DFT results

Compound	Symmetry	Case	Theory	Remark	Result
HfPd	P4/nmm	-	DFT-HSE06	doubtful: the average over energy may be far from the value at the Fermi level itself, and can even change the other way	density of states N(E) averaged over approximately EF ± 0.4 eV 0.653 states/eV per atom
Ta2Mo3W3	Pmmn	2/2 superlattice	DFT-PBEsol	-	density of states N(E) averaged over approximately EF ± 0.4 eV 0.447 states/eV per atom
TiMoMgC	P63mc	-	HSE12	-	density of states N(E) averaged over approximately EF ± 0.4 eV 0.399 states/eV per atom
Zr2TeSe	Pmc21	-	optB86b-vdW	-	density of states N(E) averaged over approximately EF ± 0.4 eV 0.454 states/eV per atom
Co2Ag	I4/mmm	-	DFT-r2SCAN	-	density of states N(E) averaged over approximately EF ± 0.4 eV 0.714 states/eV per atom; spin polarisation near the Fermi level -63.02 %; largest on-site spin moment 1.912 Bohr magnetons
Pd2AuZn	P4/mmm	-	DFT-r2SCAN	-	density of states N(E) averaged over approximately EF ± 0.4 eV 0.455 states/eV per atom
hcp Ta	P63/mmc	-	vdW-DF-C09	-	density of states N(E) averaged over approximately EF ± 0.4 eV 1.275 states/eV per atom
Ni4InSb	F-43m	-	DFT-r2SCAN	doubtful: the average over energy may be far from the value at the Fermi level itself, and can even change the other way	density of states N(E) averaged over approximately EF ± 0.4 eV 0.740 states/eV per atom
ZrNbMo2Ge2	Pmn21	-	r2SCAN+D3(BJ)-ATM	-	density of states N(E) averaged over approximately EF ± 0.4 eV 0.576 states/eV per atom
Zr2Ir4SnSi	C2/m	2/2 superlattice	vdW-DF-cx	-	density of states N(E) averaged over approximately EF ± 0.4 eV 0.547 states/eV per atom
Ti2PdIrSiGe	Pm	1/1 superlattice	r2SCAN+rVV10	-	density of states N(E) averaged over approximately EF ± 0.4 eV 0.606 states/eV per atom
purple plague (AuAl2)	Fm-3m	-	rSCAN	-	density of states N(E) averaged over approximately EF ± 0.4 eV 0.288 states/eV per atom
Ca2La2Zn2Al	R-3m	2/2 superlattice	r2SCAN+SOC	-	density of states N(E) averaged over approximately EF ± 0.4 eV 0.958 states/eV per atom
RhSn2	Cmce	-	SCAN	-	density of states N(E) averaged over approximately EF ± 0.4 eV 0.334 states/eV per atom
La2FeRuAl6	P4/mmm	1/1 superlattice	AM05	-	density of states N(E) averaged over approximately EF ± 0.4 eV 0.361 states/eV per atom
AgIn	Pnma	-	DFT-HSE06	-	density of states N(E) averaged over approximately EF ± 0.4 eV 0.284 states/eV per atom